Computed values

r²SCAN gives a neutral vacancy on the cesium sublattice in CoLiCs2C6N6 in Fm-3m (32 atoms/cell) a net magnetic moment of the simulation cell (spin only) of 1 μB and a max. atomic spin moment ms of 0.403 μB.
revPBE0 gives C substituting for Se in PbSe2 in I4/mcm (6.25% C) (remark: doubtful: the moment doesn't fit the electron count, so bands are partly filled on this k-mesh) a net magnetic moment of the simulation cell (spin only) of 0.750 μB and a max. atomic spin moment ms of 0.179 μB.
r²SCAN gives a phosphorus dopant on an oxygen site in zircon-type VLuO4 in I41/amd (substituted fraction x = 1/24) a net magnetic moment of the simulation cell (spin only) of 1 μB and a max. atomic spin moment ms of 0.362 μB.
HSE12 predicts that a strontium dopant on a uranium site in WUB4 in Cmmm (substituted fraction x = 1/4) (remark: doubtful) has a net magnetic moment of the simulation cell (spin only) of 5.662 μB.
r²SCAN gives an antimony dopant on a selenium site in Zn2Cd2S3Se in P2 (substituted fraction x = 1/4) a net magnetic moment of the simulation cell (spin only) of 1 μB and a max. atomic spin moment ms of 0.259 μB.
GGA-PBEsol predicts that a nickel dopant on a calcium site in K2NiF4-type Ca2SiO4 (with 25% nickel) has a net magnetic moment of the simulation cell (spin only) of 2 μB and a max. atomic spin moment ms of 1.437 μB.
r2SCAN+rVV10 predicts that a molybdenum dopant on a silicon site in davemaoite (CaSiO3) in Pm-3m (substituted fraction x = 1/8) has a net magnetic moment of the simulation cell (spin only) of 2 μB.
r2SCAN+D3(BJ) predicts that an arsenic dopant on a sulfur site in La3SO3 in R-3 (substituted fraction x = 1/4) has a net magnetic moment of the simulation cell (spin only) of 1 μB and a max. atomic spin moment ms of 0.022 μB.
HSE06 gives a gallium dopant on a zinc site (4-fold site) in Zn3LaN3 in P63/mmc (substituted fraction x = 1/18) (remark: doubtful) a net magnetic moment of the simulation cell (spin only) of 1 μB.
r2SCAN+D3(BJ) predicts that a beryllium dopant on a gallium site in beta-GaSe in P63/mmc (substituted fraction x = 1/16) (remark: doubtful) has a net magnetic moment of the simulation cell (spin only) of 0.222 μB and a max. atomic spin moment ms of 0.021 μB.
r²SCAN predicts that In substituting for Si in CsKSiH6 in F-43m (1 in 8) has a net magnetic moment of the simulation cell (spin only) of 1 μB and a max. atomic spin moment ms of 0.118 μB.
GGA-PBEsol predicts that an arsenic dopant on an oxygen site in Zn2KBO3Br2 in R32 (substituted fraction x = 1/12) has a net magnetic moment of the simulation cell (spin only) of 1 μB and a max. atomic spin moment ms of 0.221 μB.